First-principles data

crystal & space group & case & theory & result & measured \\
\hline
monoclinic WMo$_{3}$S$_{4}$Te$_{4}$ & No. 6 & (001) plane strained biaxially by +1% & r2SCAN+D3(BJ) & lattice parameter a 6.088 Å; lattice constant b 3.363 Å; c-axis length 12.87 Å; density ρ 7.027 g cm⁻³; mean distance to the closest neighbouring atom 2.530 Å; shortest W–neighbor distance in the first coordination shell 2.386 Å & - \\
tetragonal PdPb$_{2}$ & No. 140 & - & r2SCAN & lattice parameter a 6.945 Å; c-axis length 5.897 Å; density ρ 12.16 g cm⁻³; mean distance to the closest neighbouring atom 2.975 Å; shortest Pd–neighbor distance in the first coordination shell 2.948 Å; first-shell Pd bond distance (max.) 2.988 Å & a = 6.849, c = 5.833 Å (CuAl2 type, X-ray diffraction) \\
orthorhombic FeCoPtNi & No. 47 & (010) plane strained biaxially by +0.8% & PBEsol & lattice parameter a 3.612 Å; lattice constant b 3.574 Å; c-axis length 3.714 Å; density ρ 12.77 g cm⁻³; mean distance to the closest neighbouring atom 2.541 Å; shortest Co–neighbor distance in the first coordination shell 2.541 Å & - \\
tetragonal RuWO$_{5}$ & No. 107 & external pressure of 6 GPa & PBEsol & lattice parameter a 5.185 Å; c-axis length 8.274 Å; density ρ 5.447 g cm⁻³; mean distance to the closest neighbouring atom 1.824 Å; shortest W–neighbor distance in the first coordination shell 1.766 Å; first-shell W bond distance (max.) 1.849 Å & - \\
tetragonal NaLaZr$_{2}$O$_{6}$ & No. 121 & external pressure of 4 GPa & PBEsol & lattice parameter a 5.617 Å; c-axis length 8.281 Å; density ρ 5.597 g cm⁻³; mean distance to the closest neighbouring atom 2.158 Å; average Zr-site bond length (6 nearest neighbors) 2.070 Å & - \\
monoclinic TaVH & No. 8 & (001) plane strained biaxially by -2% & PBEsol & lattice parameter a 4.506 Å; lattice constant b 3.153 Å; c-axis length 4.613 Å; density ρ 11.80 g cm⁻³; mean distance to the closest neighbouring atom 1.817 Å; shortest H–neighbor distance in the first coordination shell 1.764 Å & - \\
Gd2Zr3Ir3 & P63/mcm & - & PBE+U & lattice parameter a 8.122 Å; c-axis length 5.944 Å & - \\
trigonal VPt$_{2}$Se$_{4}$Te$_{2}$ & No. 164 & external pressure of 2 GPa & PBE+D3(BJ) & lattice parameter a 3.790 Å; c-axis length 15.17 Å; density ρ 8.907 g cm⁻³; mean distance to the closest neighbouring atom 2.570 Å; shortest Se–neighbor distance in the first coordination shell 2.557 Å; first-shell Se bond distance (max.) 2.562 Å & - \\